Computed values

formula; space group; method; remark; bulk/shear modulus ratio; longitudinal sound velocity [km s⁻¹]; speed of sound (transverse waves) [km s⁻¹]; mean sound velocity vm [km s⁻¹]; TD [K]; κ_min [W/m-K]
Ta5GaSi2; I4/mcm; r2SCAN; metallic, and in good metals electrons carry most of the heat; 1.53; 5.56; 3.29; 3.64; 429; 1.1
K2Mo2O7; P-1; r2SCAN; -; 2.07; 3.85; 2.08; 2.33; 275; 0.70
Nb3W2B6; Cmmm; r2SCAN; metallic, and in good metals electrons carry most of the heat; 1.49; 7.56; 4.51; 4.99; 681; 1.9
La2NiRh3Ga4; P-4m2; r2SCAN; metallic, and in good metals electrons carry most of the heat; 5.17; 4.20; 1.65; 1.87; 210; 0.60